Computed values

When Ti$_{2}$CrCo (P4/mmm) is calculated with r2SCAN, the ħω_p (intraband, unscreened) is 4.82 eV, the minimum unscreened ħω_p over polarizations is 4.67 eV, the first (lowest) plasmon energy is 10.17 eV, the fraction of incident sunlight absorbed by an opaque specimen is 43 %, the fraction of daylight transmitted by a 10-nm-thick film is 19 % and the bandwidth of hyperbolic dispersion is 0.00 eV. We ran r2SCAN on NbVW6 (P4/mmm) and found that its bulk modulus B$_{0}$ is 286 GPa. We ran r2SCAN on Ni5Pt6Sb (Immm) and found that its magnetic moment per atom is 0.5 Bohr magnetons per atom. We ran r2SCAN on MgRh$_{2}$Si$_{2}$ (I4/mmm) and found that its volume-normalised absorption cross-section of a small spherical particle in water over 400–700 nm is 18 μm²/μm³ and its volume-normalised absorption cross-section of a small spherical particle in water over 700–1350 nm is 6.5 μm²/μm³. We ran r2SCAN + spin-orbit coupling on Tl$_{3}$BeF$_{5}$ (I4/mcm) and found that its VB spin splitting is 0.00 meV, its spin-splitting parameter α of the valence band is 0.00 eV Å, its magnitude of the conduction-band spin splitting is 0.00 meV and its spin-splitting coefficient α for conduction electrons is 0.00 eV Å. When Sc$_{5}$Mg$_{2}$Ni$_{2}$Pd (P4/mbm) is calculated with r2SCAN, the perceptual lightness L* is 77, the CIELAB a* (+ red, − green) is 3, the CIE b* is 0.00 and the metric chroma C*$_{ab}$ is 3. When C$_{18}$H$_{8}$Cl$_{2}$F$_{3}$N$_{5}$O$_{2}$ (P-1) is calculated with r2SCAN+rVV10, the ⟨V$_{Bader}$⟩(C) is 9.4 Å³, the ⟨V$_{Bader}$⟩(H) is 6.1 Å³, the ⟨V$_{Bader}$⟩(O) is 16.5 Å³, the ⟨V$_{Bader}$⟩(N) is 13.9 Å³, the ⟨V$_{Bader}$⟩(Cl) is 29.2 Å³ and the ⟨V$_{Bader}$⟩(F) is 15.1 Å³. When FrHS$_{3}$ (P2$_{1}$) is calculated with r2SCAN + spin-orbit coupling, the VB spin splitting is 7 meV, the spin-splitting parameter α of the valence band is 0.08 eV Å, the magnitude of the conduction-band spin splitting is 9 meV and the spin-splitting coefficient α for conduction electrons is 0.16 eV Å.